Calculations on a (100)-oriented HfSn2GeO8 surface [#65] (9.9-Å-thick slab) with LAK yield an E_vac − E_CBM of 5.4 eV.

Calculations on Mg2ZnCoF8 [#2] with MACE-MPA-0 (machine-learned potential) yield a S-wave velocity of the polycrystalline material of 3.439 km/s and a Debye temperature (elastic) of 501.0 K.

Calculations on a (11-20)-oriented Ca2NH surface [#166] (10.6-Å-thick slab) with HSE06 yield a calculated lowest direct band-gap energy E_dir of 2.014 eV.

Calculations on carbon substituting for nitrogen (next to 5 Sc and 1 Y) in YScN2 [#12] (1 out of 16) with r2SCAN yield a unit-cell edge length a of 10.54 Å, a lattice constant b of 4.742 Å, a c of 9.413 Å, an avg. dopant–NN distance (6 neighbors) of 2.353 Å and a change in average atomic volume of 0.725 %.

Calculations on a (11-20)-oriented Hf2NbMoC4 surface [#160] (6.4-Å-thick slab) with HSE06 yield a workfunction of 3.6 eV.

With PBEsol, we obtain for chromium substituting for iron (12-fold site) in Fe2Ge [#189] (1 out of 18) (remark: doubtful: it relaxed to a cell whose proportions differ from the given one's by over 8%) a density of electronic states g(E) within roughly 0.4 eV on either side of the Fermi level of 0.882 states/eV per atom, a spin polarization P close to the Fermi level of -36.40 %, a net μ_spin per cell of 33.68 μB and a largest single-site spin moment (m_max) of 2.288 μB.

With HSE06, we obtain for a neutral interstitial hydrogen atom in YCuS2 [#14] (32 atoms per supercell, pure elements as reference) (remark: doubtful: it includes the strain energy of another functional's geometry) a defect formation energy of 1.6 eV.

Calculations on LaZnIn [#186] with HSE06 yield a density of electronic states g(E) within roughly 0.4 eV on either side of the Fermi level of 0.186 states/eV per atom.

Calculations on Mn5Fe7Co2Ge2 [#6] with PBEsol yield a formation enthalpy of 0.0 eV per atom.

With r2SCAN+rVV10, we obtain for a neutral Ni vacancy (site 3 of 3) in CrRh2Ni5 [Pbam] (32-atom cell) (remark: doubtful: the cells may be in different spin or electronic states, so their differences needn't come from the stated change) a net μ_spin per cell of 19.5 μB.

With MACE-MPA-0 (machine-learned potential), we obtain for germanium substituting for silver in chalcopyrite AgGaS2 (1 out of 8) a ΔE_sub of 1.1 eV.

Calculations on Ca2PF [#59] with TPSS (remark: doubtful: it includes the strain energy of another functional's geometry) yield a formation enthalpy of -2.2 eV per atom.

With PBEsol, we obtain for CoNiCu4 [#8] a magnetization M of 0.3 μB per atom.

Calculations on LiLuS2 [#141] with MACE-MPA-0 (machine-learned potential) yield a mean atomic volume of 19 Å^3/atom.

Calculations on phosphorus substituting for germanium (site 1 of 8) in SnGe8Si3 [#156] (1 out of 32) with LDA (remark: doubtful: it includes the strain energy of another functional's geometry) yield a ΔE_sub of 0.3 eV.

With HSE06, we obtain for HfZr3Pt4Ga2Bi2 [C2] a mean Zr–neighbor distance (10 nearest neighbors) of 2.996 Å and a mean Hf–neighbor distance (10 nearest neighbors) of 2.991 Å.

With r2SCAN, we obtain for perovskite LaLuO3 a unit-cell edge length a of 6.009 Å, a lattice constant b of 8.372 Å and a c of 5.818 Å.

With PBEsol, we obtain for the (11-20) surface of SrUO4 [R-3m] (7.8 Å film) a valence band maximum below the vacuum level of 4.8 eV.

Calculations on chromium substituting for indium in wurtzite InAs (1 out of 18) with AM05 (remark: doubtful: the moment doesn't fit the electron count, so bands are partly filled on this k-mesh) yield a net μ_spin per cell of 2.75 μB and a largest single-site spin moment (m_max) of 3.044 μB.

Calculations on a (100)-oriented BaAuZn2Si surface [#107] (6.6-Å-thick slab) with r2SCAN yield a surface energy of 0.8 J m-2.

Calculations on a (010)-oriented SnSi3CGe3 surface [#38] (8.2-Å-thick slab) with r2SCAN yield a density of electronic states g(E) within roughly 0.2 eV on either side of the Fermi level of 0.346 states/eV per atom.

Calculations on CaCu2O2 [#141] with HSE06 yield a density ρ of 4.950 g/cm³, a mean nearest-neighbour distance of 1.936 Å, a unit-cell edge length a of 5.300 Å, a c of 9.515 Å and a mean Ca–neighbor distance (6 nearest neighbors) of 2.526 Å.

With HSE06, we obtain for Sc3URe8 [#156] (remark: doubtful: it includes the strain energy of another functional's geometry) a formation enthalpy of -0.3 eV per atom.

With HSE06, we obtain for zirconium substituting for tantalum in Ta4WRu3 [#139] (1 out of 16) a density of electronic states g(E) within roughly 0.4 eV on either side of the Fermi level of 0.517 states/eV per atom.

Calculations on Ge3C [#166] with PBEsol yield a minimum optical phonon frequency ω_min at the Γ point (imaginary modes negative) of 49.23 cm⁻¹.

With MGGAC, we obtain for a (110)-oriented NbMo8 surface [#139] (20.0-Å-thick slab) a calculated VBM–CBM gap of 0.0 eV.

Calculations on Mg2Rh2Al [#127] with PBEsol yield a bulk modulus B of 114 GPa.

Calculations on KAg3ZrS4 [#215] with MACE-MPA-0+D3(BJ) (machine-learned potential) yield an isotropic shear modulus μ (Hill approximation) of 4.84 GPa, a Hill Young's modulus EH of 13.93 GPa, an elastic stiffness c11 of 58.46 GPa, an elastic stiffness c12 of 27.41 GPa, an elastic stiffness c44 of 1.61 GPa and a largest normal-mode wavenumber at the simulation cell's Brillouin-zone center of 377.6 cm⁻¹.

Calculations on a neutral vacant arsenic site (site 1 of 2) in In2Ga2PAs3 [#5] (supercell size: 32 atoms) with AM05 yield a calculated maximum gap around the Fermi energy of 0.605 eV and a calculated energy gap between occupied and unoccupied states of 0.000 eV.

Calculations on a (110)-oriented RuNi4Al5 surface [#83] (13.6-Å-thick slab) with LDA yield a workfunction of 4.0 eV.

With WC, we obtain for the (10-10) surface of Ca3PdGa3Ge2 [P-62m] (17.9 Å film) a workfunction of 3.0 eV.

Calculations on a nanosheet of InSe3 [#1] (1-layer slab) with rVV10 yield a calculated VBM–CBM gap of 0.6 eV.